DFT results

1. Ru3GaGe2 (Cmmm), (131) surface: PET-MAD, on structures that it relaxed and DFT didn't (remark: on (131), C next to Ru, O to Ge and Ru) CO dissociation barrier starting from the gas-phase molecule, with energies and relaxed structures from a machine-learned interatomic potential 1.30 eV
2. Re<sub>7</sub>MnB<sub>16</sub>(001) surface (Pmma, #51): PET-MAD, on structures that it relaxed and DFT didn't (remark: on (001), with the saddle 0.58 eV below the gas) CO dissociation barrier starting from the gas-phase molecule, with energies and relaxed structures from a machine-learned interatomic potential 0.00 eV